Formula  Space group  Case  Functional  Remark  Result  experimental value
SnZnBeGeP4  Ama2, orthorhombic  -  DFT-PBEsol  doubtful: it relaxed to a cell whose proportions differ from the given one's by over 8%  volume 19.7 Å³/atom  -
C10H6Br2N2O4  P-1, triclinic  at a pressure of 1 GPa  HSE06+D3  -  volume 11.7 Å³/atom  -
Pt12MnTi3  Im-3m, cubic  -  MACE-MPA-0 (machine-learned potential)  -  volume 15.3 Å³/atom  -
GaCo4Mg3  P4/mmm, tetragonal  -  DFT-r2SCAN  doubtful: it relaxed to a cell whose proportions differ from the given one's by over 8%  calculated band gap 0.00 eV  -
CuNiLa2Si4  Amm2, orthorhombic  (001) plane strained biaxially by +2.4%  MACE-MPA-0 (machine-learned potential)  -  volume 19.0 Å³/atom  -
Sn2S3  C2/m, monoclinic  -  DFT-r2SCAN  -  density 4.506 g/cm³; mean distance to the nearest neighbour 2.657 Å; lattice constant a 6.570 Å; lattice constant b 11.52 Å; lattice constant c 6.863 Å; β of the conventional cell 108.7 °  Sn2S3 (ottemannite, Pnma): density 4.87 g/cm³ (synthetic)
ordered Cs0.75Na0.25Te  Immm, orthorhombic  +1.6% strain applied along the [001] axis  SCAN+rVV10  -  calculated smallest direct gap 0.976 eV  -
AlGaIr4Ni2  P4/mmm, tetragonal  -  r²SCAN+rVV10  doubtful  volume 13.0 Å³/atom  -
Cs2FeBrF6  I4/mmm  spins ferromagnetic  rSCAN  -  largest spin moment on one atom 4.186 μB  -
Eu2H3Cl  P-3m1  -  DFT-r2SCAN  -  formation energy -1.23 eV/atom  -
ordered Ga0.625Al0.375As  R3m, rhombohedral  +0.5% strain applied along the [11-20] axis  DFT-PBEsol  -  hole mass (harmonic mean over directions) 0.136 m_e; energy relative to the unstrained cell 0.172 meV/atom; uniaxial stress, positive in tension 0.542 GPa  -
In2Mg  I4/mmm, tetragonal  -  DFT-PBEsol  -  elastic Debye temperature 141.9 K  -
KIrS2  R-3m  -  SCAN  -  formation energy -0.91 eV/atom  -
Al3In4As6Sb  R3m, rhombohedral  -  DFT-PBEsol  doubtful: the gap is so narrow that the bands may be crossed or inverted  calculated band gap 0.05 eV  -
C7H7Cl2CuN7  P-1, triclinic  -  DFT-r2SCAN  -  largest spin moment on one atom 0.596 μB  -
Heusler Co2MnSi  -  (111) plane strained biaxially by +2%, remaining dimensions unchanged  PET-OMat-S (machine-learned potential)  -  energy relative to the unstrained cell 13.18 meV/atom; mean in-plane stress, positive in tension 9.079 GPa  -
stannite-type InMn2CuSe4  -  +1% strain applied along the [110] axis  DFT-PBEsol  -  volume 23.5 Å³/atom  -
GaRu2La  Cmcm, orthorhombic  -  DFT-r2SCAN  -  formation energy -0.33 eV/atom  -
Ti2SiGeO8  I-4m2, tetragonal  -  SevenNet-l3i5+D3(BJ) (machine-learned potential)  -  elastic constant C44 68.15 GPa; Poisson's ratio (Hill average) 0.353; longitudinal speed of sound in a polycrystal 8.981 km/s; transverse speed of sound in a polycrystal 4.281 km/s; elastic Debye temperature 660.4 K  -
GaPt2PdSc4  R-3m, rhombohedral  +0.75% strain applied along the [0001] axis  DFT-r2SCAN  -  mean transverse strain -0.224 %  -
Zr2HfCo2S8  C2/m, monoclinic  -  DFT (LDA)  -  volume 17.3 Å³/atom  -
AlCu3Te4  I-42m, tetragonal  +1% strain applied along the [001] axis  DFT-PBEsol  -  volume 25.6 Å³/atom  -
chalcopyrite MgGeP2  -  -  HSE12  -  calculated smallest direct gap 2.346 eV; median energy of the optical transitions 5.372 eV  MgGeP2 (sphalerite, F-43m): band gap 2.0 eV
ordered Cd0.5Zn0.5O  P3m1, trigonal  +0.5% strain applied along the [1-100] axis  DFT-HSE06  -  calculated smallest direct gap 1.289 eV  -